Calculated properties

LAK on r2SCAN geometries predicts that an In atom (bonded to 5 O at 2.07 to 2.19 Å) in amorphous In-Ga oxide (In:Ga = 2:1) (defect-free, quenched sample 6) (remark: such values missed their lab check, which had only other elements; a learned potential made the glass) has an indium-115 quadrupolar coupling C_Q of -202 MHz.
binary-encounter-Bethe (BEB) theory on G0W0 levels//ωB97X-D3(BJ) gives gaseous CHF2Cl (name: chlorodifluoromethane) (remark: this method missed its lab check) a maximum total electron-impact ionization cross section of 7.36 Å².
PBE0-D3(BJ)//ωB97X-D3(BJ) predicts that the gas-phase ion-pair formation e⁻ + BMe2(dmp) → BMe2⁻ + dmp⁺ (rearranged) + e⁻ (dmp: 3-dimethylaminopropyl) (remark: not checked against measurements) has a thermochemical threshold at 0 K of 9.89 eV.
LAK on r2SCAN geometries predicts that anatase TiO2:W (I41/amd) with W_Ti on 3.12% of Ti sites, 9.1×10²⁰ cm⁻³ (periodic dopants in the neutral charge state, lattice vectors of the r2SCAN-relaxed undoped host, spin-orbit effects omitted) (remark: the same calculation in HSE06 missed its lab check; the band is ill-defined at some k-points) has a m*e,opt of 1.14 m₀ and a plasma energy Ep without background dielectric screening of 1.49 eV.
DFT (r2SCAN) predicts that an O atom (bonded to 1 In, 2 Ga and 1 Zn; 2.83 Å from the defect) at an O vacancy holding one H (charge -1; as H on metal; the missing O was bonded to 2 In, 1 Ga and 1 Zn; nearest metals Ga at 2.1 Å, In at 2.1 Å, Zn at 2.5 Å, In at 2.5 Å and In at 3.6 Å) in amorphous multicomponent oxide with In, Ga and Zn cations in a mole ratio of 3:2:1 (remark: not checked against measurements; a learned potential made the glass; metals trap two of the electrons, and in HSE06 such forms are almost never as stable as charge +1; includes a lasting rearrangement of the glass; without the cell's charged background, about 0.2 eV higher per unit of positive charge; with the core hole its sign may differ) has an initial-state ΔBE(O 1s) vs. the O mean in the defect-free film of 1.20 eV and a change in the atom's initial-state O 1s binding energy on introducing the defect of 0.08 eV.
r2SCAN on HSE06 geometries predicts that the Mn-B pair (Mn_{Ga}–B_{Ga}) in GaN (charge -1, spin 5/2, about C1 symmetry, nucleus: Mn with 4 N at 2.07 to 2.12 Å, part of the defect and with the most spin) (remark: transition-metal guests' couplings missed their lab check; the orbital term is left out, and may be large) has an isotropic part of the manganese-55 hyperfine interaction of -71.7 MHz and an A_aniso(⁵⁵Mn) (A∥ = A_iso + 2A_aniso) of -0.76 MHz.
LAK on r2SCAN geometries predicts that a Zn atom (bonded to 4 O at 1.93 to 2.08 Å) in amorphous In-Zn mixed oxide with a molar In-to-Zn ratio of 1:3 (quenched sample no. 5, free of defects) (remark: such values missed their lab check; a learned potential made the glass) has a ⁶⁷Zn NQCC (C_Q) of 33.6 MHz.
a mean-field microkinetic model on RPBE//rev-vdW-DF2 (worse than guessing on published processes) gives thermal ALD of Ru on Ru(0001) from Ru(hfac)2(CO)2, then O2, then H2 (doses: 10 Pa for 2 s then 100 Pa for 10 s then 100 Pa for 10 s, with 5 s purges, hfac: hexafluoroacetylacetonate) (remark: this model missed its lab check; the model has no sink for the precursor's carbon, so any that stays limits growth; etching; that may be false, as this functional puts deposition too far uphill; etching may be this functional's error) a net Ru growth per cycle at 400 °C of -1.1 atoms/nm².
HSE06-D3(BJ) gives the band of the O-H stretch of weakly hydrogen-bonded OH bonded to Hf and Si (one mode per cell) at the reacting site after the step (O)2HfCl2* + H2O → (O)2HfCl(OH)* + HCl (earlier: HfCl4 binds at O-H and loses Cl as HCl, then the grafted group loses Cl as HCl to another O-H) on amorphous SiO2 with 4.1 OH/nm² (simulation cell of 1.5 nm²) (remark: such values missed their lab check in r2SCAN+rVV10; one small patch, and a learned potential made the glass; the product may have lower forms) a harmonic frequency of 3719 cm^-1.
LAK on r2SCAN geometries gives a Zn atom (bonded to 4 O; 3.28 Å from the defect) at interstitial H (charge -1; as H on metal; nearest metals Zn at 1.7 Å, Zn at 1.8 Å, Zn at 2.7 Å, Zn at 3.0 Å and Zn at 3.3 Å) in amorphous Ga-Zn mixed oxide with a molar Ga-to-Zn ratio of 1:2 (remark: such values missed their lab check; a learned potential made the glass; usually not the lowest form at this charge; includes a lasting rearrangement of the glass) a ⁶⁷Zn NQCC (C_Q) of 13.4 MHz.
HSE06 on r2SCAN geometries gives an O atom (bonded to 1 In and 3 Ga; 3.54 Å from the defect) at interstitial H (charge +1; as a hydroxyl; nearest metals Ga at 2.5 Å, In at 2.9 Å, In at 2.9 Å, Ga at 3.0 Å and Ga at 3.2 Å) in amorphous In-Ga mixed oxide with a molar In-to-Ga ratio of 1:2 (remark: such values missed their lab check; a learned potential made the glass; the structure isn't a minimum in HSE06) a ¹⁷O quadrupole coupling constant (C_Q) of 3.59 MHz.
DFT (r2SCAN) predicts that tantalum substituting for copper at the coincidence interface between Al-terminated θ-CuAl2(001) and O-terminated α-quartz SiO2(0001) (substituting for Cu 2.2 Å from the interface plane, one solute atom per 1.08 nm², matched at 3:5 surface cells, rotated by 15°, SiO2 strained by 3.5% and -0.4%) (remark: not checked against measurements; an idealized interface, with no sites tried inside the SiO2; the partner has distorted) has a segregation energy relative to a substitutional site in bulk CuAl2 (negative = favorable segregation) of -0.29 eV.
hybrid DFT (HSE06) gives the vacancy-Ga pair (v_{O}–Ga_{Al}) in alpha-Al2O3 (-1 charge state, S = 1/2, symmetry close to C1) a net unpaired spin on all aluminum atoms combined of 0.39 electrons, a net unpaired spin on all gallium atoms combined of 0.29 electrons and a net unpaired spin on all oxygen atoms combined of 0.31 electrons.
DFT-PBEsol gives a perovskite cell of 8 BaTiO3 units with co-substitution of 3 Ba by Nd and 3 Ti by Al (1 SQS cell, unstressed, sp. gr. P1, apc ≤ bpc ≤ cpc, monodomain, 0 K, const. strain) (remark: the same calculation in r2SCAN+rVV10 missed its lab check; the cell is polar, so this may be a frozen ferroelectric's response) a ΔD/(ε0 ΔE) along b between E = ±1 MV/cm of 131, a ΔPb at 1 MV/cm (stiffer polarity) of 11.25 μC/cm2, an ESD at 1 MV/cm along b (stiffer bias polarity) of 4.08 J/cm³, a b-axis polarisation at 1 MV/cm relative to zero field (softer sense) of 11.70 μC/cm2 and an energy-storage density W at E = 1 MV/cm (E ∥ b, softer polarity) of 4.43 J/cm³.
harmonic transition-state theory on rev-vdW-DF2 predicts that the reaction Rh(cod)(Cp)* + O* → Rh(cyclo[CCHCHCHCH])(cod)* + OH* on Rh(111) (cod: 1,5-cyclooctadiene) (remark: this method missed its lab check on barriers; an adsorbate's ring lies on the surface, and has nearly left its metal) has a log10(k_rev/s⁻¹) at 300 °C, per site at unit coverages of -10.6.
RPBE on r2SCAN+rVV10 geometries gives the V(110)/wz-Al0.75Sc0.25N(0001)/V(110) heterostructure under short-circuit conditions (8 cation planes, ordered, zigzag minority-cation chains, bcc V matched to film, single domain) (remark: not checked against measurements; the electrode is strained by up to 5.3%; an interface reacted) an out-of-plane electric field in the film (negative when opposite to the polarization) of 3.1 MV/cm.
transition-state theory on r2SCAN+rVV10 predicts that the etch step (*Si)GeCl3 → *SiCl + GeCl2(g) (GeCl2 leaving; once the site has reacted with 2 HCl) on Cl-covered Si0.5Ge0.5(100) surface (2×1, 1 Cl on each dimer atom) (on the Ge atom starting with three Ge–Cl bonds (2.15, 2.15, 2.15 Å) and one Ge–Si bond (2.43 Å), rupture of the 2.15 and 2.43 Å bonds, 1.22 nm² per cell) (remark: this method missed its lab check on barriers; includes the strain of a crowded layer; one random arrangement of the alloy) has a base-10 logarithm of the rate constant k (s⁻¹) for crossing the activation barrier at 25 °C of -1.7, a base-10 logarithm of the rate constant k (s⁻¹) for crossing the activation barrier at 250 °C of 4.6 and a base-10 logarithm of the rate constant k (s⁻¹) for crossing the activation barrier at 600 °C of 7.9.
rev-vdW-DF2 with HSE06 band edges gives Fe on Zr's site in HfZrO4 (P-1) (an ordered alloy, with the pure elements as reservoirs) (remark: not checked against measurements) a formation energy with the Fermi level at midgap of 7.35 eV and a most stable charge state with the Fermi level at midgap of -1 e.
G0W0@ωB97X-D3(BJ)//ωB97X-D3(BJ) gives gaseous HfCl(NH2) (name: amidochlorohafnium) (remark: not checked against measurements; the spin-orbit correction may lower a closed shell slightly too much) a binding energy of occupied level 7, counted from the highest, with levels of like energy grouped of 24.2 eV and a binding energy of occupied level 8, counted from the highest, with levels of like energy grouped of 26.4 eV.
DFT (r2SCAN) gives a substrate-free layer, 2.29 nm thick, parallel to the (100) plane of ZrN (#225) (10-atomic-layer-thick film) an electronic density of states at the Fermi energy, N(EF) of 0.327 states/(eV atom).
HSE06 on r2SCAN+rVV10 geometries predicts that a bilayer of BiTeCl (Te-Bi-Cl from the bottom) on BiTeCl (Cl-Bi-Te from the bottom) in AcB CaB stacking (site order: bottom to top, uppercase = anion) (remark: not checked against measurements) has a V_top − V_bottom (mean electrostatic potential at each layer's atoms) of -35.2 mV.
binary-encounter-Bethe (BEB) theory on G0W0 levels//ωB97X-D3(BJ) gives gaseous AlF3(SMe2) (name: (dimethyl sulfide)trifluoroaluminium) (remark: not checked against measurements) an electron impact energy at maximum σ_ion of 88 eV.
HISS predicts that Cl on O's site in amorphous In-Ga-Zn oxide (In:Ga:Zn = 4:2:3) (Fermi level at the conduction band minimum, against ½Cl2 and ½O2) (remark: a learned potential made the glass; not checked against measurements; some of its traps are shallow in r2SCAN, and may ionise in a larger cell) has a std. dev. of formation energy over sites, q = -1 of 0.80 eV.
r2SCAN with a full core hole gives an O atom (neighbours Ga at 1.82 Å (which has 4 O), Ga at 1.94 Å (5 O), Zn at 2.26 Å (6 O)) in amorphous Ga-Zn mixed oxide with a molar Ga-to-Zn ratio of 5:1 (defect-free, melt-quenched sample 5, broadened by 1 eV, energy scale aligned to the experimental peak of ZnO) (remark: such values missed their lab check; a learned potential made the glass) an onset energy of the oxygen K-edge NEXAFS spectrum at the 0.25 Mb level of 531.58 eV, a center of mass of the O K-edge XAS spectrum between 528 and 548 eV of 538.83 eV, an energy of the 1st of 3 peaks in the oxygen K-edge X-ray absorption spectrum of 532.9 eV, a position of the 2nd of 3 oxygen K-edge absorption peaks of 538.8 eV and an energy of the 3rd of 3 absorption maxima at the oxygen K edge of 540.7 eV.
PBEsol on HSE06 geometries predicts that the Ta-Lu pair (Ta_{Hf}–Lu_{Hf}) in m-HfO2 (charge +1, spin 1/2, about C1 symmetry, nucleus: Hf with 7 O at 2.06 to 2.18 Å, 2.16 Å from the atom with the most spin) has a net unpaired spin inside the atomic Voronoi polyhedron of -0.010 electrons.
optB88-vdW//rev-vdW-DF2 gives c-[CH(O)CHCHCHCH]* + O* → c-[CCHCH(O)CHCH]* + OH* on Ir(100) (remark: the same calculation in rev-vdW-DF2 missed its lab check; the barrier may be too low, as DFT didn't follow the whole path) an Ea relative to separately adsorbed reactants of 1.27 eV.
ωB97M-V/SMD//B3LYP-D4 predicts that Ge-H cleavage, GeH(SiH3)2-H cluster for SiGe, water assisted by H3PO4, aqueous (direct mechanism with no adduct intermediate, 3 additional explicit waters, etchant concentration 1 mol/L) (remark: this method missed its lab check) has an electronic energy ΔE of the prereaction complex referenced to the free reactants of -24.8 kJ mol⁻¹, an electronic energy of the transition state relative to the separated reactants (Ge-O forms, Ge-H breaks and H transfer) of 96.4 kJ/mol and an electronic energy of the product complex relative to the isolated reactants of 1.5 kJ mol⁻¹.
LAK on r2SCAN geometries predicts that an O atom (bonded to 4 In; 3.05 Å from the defect) at an O vacancy holding two H (charge 0; as two H on metals; the missing O was bonded to 3 In; nearest metals In at 1.8 Å, In at 2.3 Å, In at 2.4 Å, In at 3.1 Å and In at 3.3 Å) in amorphous In-Zn mixed oxide with a molar In-to-Zn ratio of 5:1 (remark: such values missed their lab check; a learned potential made the glass; the sign means little, as η is near 1) has a ¹⁷O quadrupole coupling constant (C_Q) of -2.23 MHz.
LC-ωPBE-D3(BJ)/SMD//B3LYP-D4 predicts that the aqueous cleavage of the Al-O bond of AlF2(H2O)-OAl(OH)2(H2O) (a cluster model of Al2O3) by H2O2 (keeping its O-O bond) (3 further explicit waters, etchant at 1 mol/L, a path on which the metal first binds the new group) (remark: this method missed its lab check; the metal has fewer neighbors than in many solids, so may react far more easily than its film; the metal may hold too few waters; ωB97M-V's barriers on metals are below measured ones; forms with a further bridge, which can be much lower, were left out) has a ΔG‡ at 25 °C (maximum rise in G from the reactants or any prior minimum) of 62.5 kJ mol⁻¹ and a log10 of the Eyring rate constant per bond (s⁻¹) at 25 °C and 1 M etchant of 1.8.
r2SCAN ΔSCF gives the O atom (of those within 4 Å) whose 1s level changes most at an O vacancy holding one H (charge -1; with two electrons trapped on metals) in amorphous Ga-Zn mixed oxide with a molar Ga-to-Zn ratio of 1:5 (remark: not checked against measurements; a learned potential made the glass; some sites may ionize in a larger cell; some sites aren't minima in HSE06; most sites are probably less stable than at charge +1) a 1-standard-deviation spread of the O 1s XPS chemical shift over 25 sites of 0.48 eV.
HISS gives the vacancy-Te pair (v_{Ga}–Te_{As}) in GaAs (total magnetic moment 1 μB for q = -1 and 0 μB for q = -2) (remark: such values missed their lab check) an emission FWHM at 0 K for electron capture in charge state -1 of 0.18 eV.
rev-vdW-DF2 predicts that a 4-atom Bi nanocluster on the (0001) face of 4H-SiC, with one hydrogen atom bound to each outermost silicon atom (lowest-energy geometry found, no chemical reaction with the support) (remark: the same calculation in r2SCAN+rVV10 missed its lab check) has an average binding energy per atom of the supported cluster, free-atom reference (positive = bound) of 2.35 eV and an E_frag (2 + 2 atoms, fragments adsorbed) of 3.00 eV.